DFT results

When Pd7SnSe2 [I4/mmm] is calculated with r2SCAN, the orbital-resolved DOS at EF for Pd 4d (eV⁻¹ per Pd atom) is 0.50, the orbital-resolved DOS at EF for Sn 5s (eV⁻¹ per Sn atom) is 0.078, the orbital-resolved DOS at EF for Sn 5p (eV⁻¹ per Sn atom) is 0.55 and the orbital-resolved DOS at EF for Se 4p (eV⁻¹ per Se atom) is 0.65.
We ran r2SCAN on Au5Sb [Cmmm] and found that its orbital-resolved DOS at EF for Au 5d (eV⁻¹ per Au atom) is 0.095, its orbital-resolved DOS at EF for Sb 5s (eV⁻¹ per Sb atom) is 0.055 and its orbital-resolved DOS at EF for Sb 5p (eV⁻¹ per Sb atom) is 0.56.
When intermetallic CaPd3Ga2 [P6/mmm, hexagonal] is calculated with r2SCAN, the orbital-resolved DOS at EF for Ca 3d (eV⁻¹ per Ca atom) is 0.11, the orbital-resolved DOS at EF for Pd 4d (eV⁻¹ per Pd atom) is 0.11, the orbital-resolved DOS at EF for Ga 4s (eV⁻¹ per Ga atom) is 0.030 and the orbital-resolved DOS at EF for Ga 4p (eV⁻¹ per Ga atom) is 0.29.
We ran r2SCAN on intermetallic Rh3Ir7 [C2/m, monoclinic] and found that its orbital-resolved DOS at EF for Rh 4d (eV⁻¹ per Rh atom) is 0.91 and its orbital-resolved DOS at EF for Ir 5d (eV⁻¹ per Ir atom) is 0.92.
We ran r2SCAN on Zr2SbAs [R3m] and found that its orbital-resolved DOS at EF for Zr 4d (eV⁻¹ per Zr atom) is 0.19, its orbital-resolved DOS at EF for Sb 5s (eV⁻¹ per Sb atom) is 0.001, its orbital-resolved DOS at EF for Sb 5p (eV⁻¹ per Sb atom) is 0.014, its orbital-resolved DOS at EF for As 4s (eV⁻¹ per As atom) is 0.00 and its orbital-resolved DOS at EF for As 4p (eV⁻¹ per As atom) is 0.007.
We ran r2SCAN on intermetallic MnFeGa [Pnma, orthorhombic] and found that its orbital-resolved DOS at EF for Mn 3d (eV⁻¹ per Mn atom) is 0.44, its orbital-resolved DOS at EF for Fe 3d (eV⁻¹ per Fe atom) is 0.72, its orbital-resolved DOS at EF for Ga 4s (eV⁻¹ per Ga atom) is 0.036 and its orbital-resolved DOS at EF for Ga 4p (eV⁻¹ per Ga atom) is 0.24.
When Y2Au6In [C2/m] is calculated with r2SCAN, the orbital-resolved DOS at EF for Y 4d (eV⁻¹ per Y atom) is 0.58, the orbital-resolved DOS at EF for Au 5d (eV⁻¹ per Au atom) is 0.052, the orbital-resolved DOS at EF for In 5s (eV⁻¹ per In atom) is 0.077 and the orbital-resolved DOS at EF for In 5p (eV⁻¹ per In atom) is 0.43.
When scandium magnesium zirconium nitride (Sc2MgZrN) [P4/mmm, tetragonal] is calculated with r2SCAN, the orbital-resolved DOS at EF for Sc 3d (eV⁻¹ per Sc atom) is 0.58, the orbital-resolved DOS at EF for Zr 4d (eV⁻¹ per Zr atom) is 0.77 and the orbital-resolved DOS at EF for N 2p (eV⁻¹ per N atom) is 0.036.
When intermetallic LaMgAuAl2 [Imm2, orthorhombic] is calculated with r2SCAN, the orbital-resolved DOS at EF for La 5d (eV⁻¹ per La atom) is 1.06, the orbital-resolved DOS at EF for La 4f (eV⁻¹ per La atom) is 0.087, the orbital-resolved DOS at EF for Au 5d (eV⁻¹ per Au atom) is 0.083 and the orbital-resolved DOS at EF for Al 3p (eV⁻¹ per Al atom) is 0.37.
When intermetallic Zr6Cr7 [C2/m, monoclinic] is calculated with r2SCAN, the orbital-resolved DOS at EF for Zr 4d (eV⁻¹ per Zr atom) is 0.93 and the orbital-resolved DOS at EF for Cr 3d (eV⁻¹ per Cr atom) is 0.59.
We ran r2SCAN on TiTaGeC [P6_3mc, hexagonal] and found that its orbital-resolved DOS at EF for Ti 3d (eV⁻¹ per Ti atom) is 0.80, its orbital-resolved DOS at EF for Ta 5d (eV⁻¹ per Ta atom) is 0.67, its orbital-resolved DOS at EF for Ge 4s (eV⁻¹ per Ge atom) is 0.031, its orbital-resolved DOS at EF for Ge 4p (eV⁻¹ per Ge atom) is 0.26 and its orbital-resolved DOS at EF for C 2p (eV⁻¹ per C atom) is 0.070.
When intermetallic LaAu2Ga [P6_3/mmc, hexagonal] is calculated with r2SCAN, the orbital-resolved DOS at EF for La 5d (eV⁻¹ per La atom) is 0.84, the orbital-resolved DOS at EF for La 4f (eV⁻¹ per La atom) is 0.096, the orbital-resolved DOS at EF for Au 5d (eV⁻¹ per Au atom) is 0.12, the orbital-resolved DOS at EF for Ga 4s (eV⁻¹ per Ga atom) is 0.066 and the orbital-resolved DOS at EF for Ga 4p (eV⁻¹ per Ga atom) is 0.89.
We ran r2SCAN on intermetallic MgPdZn [Imma, orthorhombic] and found that its orbital-resolved DOS at EF for Pd 4d (eV⁻¹ per Pd atom) is 0.15 and its orbital-resolved DOS at EF for Zn 3d (eV⁻¹ per Zn atom) is 0.008.
When intermetallic Y4Fe4In [C2/m, monoclinic] is calculated with r2SCAN, the orbital-resolved DOS at EF for Y 4d (eV⁻¹ per Y atom) is 0.64, the orbital-resolved DOS at EF for Fe 3d (eV⁻¹ per Fe atom) is 0.68, the orbital-resolved DOS at EF for In 5s (eV⁻¹ per In atom) is 0.023 and the orbital-resolved DOS at EF for In 5p (eV⁻¹ per In atom) is 0.42.
When intermetallic Ni3Ir2Ga3 [Cmmm, orthorhombic] is calculated with r2SCAN, the orbital-resolved DOS at EF for Ni 3d (eV⁻¹ per Ni atom) is 0.69, the orbital-resolved DOS at EF for Ir 5d (eV⁻¹ per Ir atom) is 0.54, the orbital-resolved DOS at EF for Ga 4s (eV⁻¹ per Ga atom) is 0.041 and the orbital-resolved DOS at EF for Ga 4p (eV⁻¹ per Ga atom) is 0.13.
When YSn3S6 [P21/m] is calculated with r2SCAN, the orbital-resolved DOS at EF for Y 4d (eV⁻¹ per Y atom) is 0.19, the orbital-resolved DOS at EF for Sn 5s (eV⁻¹ per Sn atom) is 0.27, the orbital-resolved DOS at EF for Sn 5p (eV⁻¹ per Sn atom) is 0.088 and the orbital-resolved DOS at EF for S 3p (eV⁻¹ per S atom) is 0.23.